First-principles data

Sc₆Al₂N (Fm3̄m), compare: mixture | RPBE | DFT-RPBE band gap energy Eg: 0.00 eV